Simulation summary

Compound	Symmetry	System	Theory	Remark	Calculated lowest direct band-gap energy E_dir [eV]	experiment
BeZnS2	P6_3mc	-	LDA	-	3.057	-
wulfenite (PbMoO4)	I4_1/a	on the lattice of BaMoO4	HSE06@PBE	-	4.496	-
zinc-blende ZnS	F-43m	-0.75% uniaxial strain along [111]	PBEsol	-	2.071	unstrained ZnS (sphalerite, F-43m): band gap 3.7 eV (0 K)
zinc-blende SiGe	-	-1% biaxial strain in the (001) plane	GW (G0W0@PBE)	-	2.666	-
SrGaGeH	P3m1	-	PBE	-	0.530	-
ZnSiN2	P3m1	at 4.5 GPa	SCAN	-	1.260	-
AlBPSb	P3m1	+1.6% uniaxial strain along [0001]	PBEsol	-	1.219	-
SrBi2O6	P-31m	on the lattice of SrSb2O6	MS2	-	2.544	-
Ag2PtCl6	Fm-3m	-	HSE06@PBE	-	2.736	-
GaSb	-	-1.2% biaxial strain in the (001) plane	PW91	doubtful: the gap is so narrow that the bands may be crossed or inverted	0.126	unstrained GaSb (ZnS type, F-43m): band gap 0.7 eV (298 K)
Bi2O2Se	I4/mmm	+2.25% biaxial strain in the (001) plane	PBEsol	-	1.125	-
brucite (MgH2O2)	-	+1.2% shear strain between [11-20] and [1-100]	r2SCAN+D3(BJ)	-	5.347	-